First-principles data

| Compound | Space group | Case | Theory | Remark | Result | measured |
|---|---|---|---|---|---|---|
| (11-20)-oriented SnGe2SeTe2 surface | P3m1 | film thickness 4.2 Å | LAK | - | ionization energy 4.90 eV | - |
| (100)-oriented CuNiAl surface | I4mm | film thickness 4.4 Å | GGA-PBEsol | doubtful: it includes the strain energy of another functional's geometry | surface energy per unit area 2.19 J/m² | - |
| (0001)-oriented corundum-type indium oxide surface | R-3c | film thickness 7.3 Å | revPBE+D3(BJ) | - | ionization energy 6.52 eV | In2O3 (Ia-3): ionisation energy = 8.15 eV |
| ordered In0.6Ga0.2Al0.2Sb | Pm | - | GGA-PBE | - | E_form -0.12 eV atom⁻¹ | - |
| Al2AsSb | R3m | (11-20) surface, 8.4 Å film | optB88-vdW | - | electron affinity χ 4.33 eV | - |
| Sb4S3Te3 | Cm | sheet, 2 layers | PBE+D3(BJ) | doubtful | ionization energy 4.54 eV | - |
| MgZnSn4O10 | Amm2 | In substituting for Sn (site 1 of 2), 1 in 12 | GGA-PBE | doubtful | total spin magnetic moment of the cell 1 μ_B | - |
| Ge (germanium) | - | (001) surface, H-terminated 18.7 Å slab | rSCAN | doubtful: it includes the strain energy of another functional's geometry | E_surf with the bulk solid and H2 molecules as reference states 0.565 J/m² | - |